DFT results

otherwise H-covered Si(001)-2×1, band of the bend of GeH bonded to Ge and two Si (2 modes per cell) at the reacting site after the step GeH4(g) → GeH3* + H* (at the two atoms of one dimer (bare Ge and bare Ge)), 2.4 nm² cell by r²SCAN+rVV10 (remark: the product may have lower forms) => harmonic wavenumber of the lowest mode in the band 560 cm⁻¹, harmonic wavenumber of the highest mode in the band 579 cm⁻¹
(0001) surface of β-Si₃N₄ bearing 6.0 NH₂ and 6.0 NH per square nanometer, band of the antisymmetric N-C stretch of CH3 bonded to N (mixed with the skeletal bend at Hf bonded to five N; rock of CH3 bonded to N; 2 modes per cell) at the reacting site after the step N-H* + Hf(NMe2)4 → N-Hf(NMe2)3* + HNMe2, A_cell = 1.5 nm² by r²SCAN+rVV10 (remark: such values missed their lab check in r2SCAN+rVV10; the product may have lower forms) => harmonic wavenumber of the lowest mode in the band 1166 cm⁻¹, harmonic wavenumber of the highest mode in the band 1173 cm⁻¹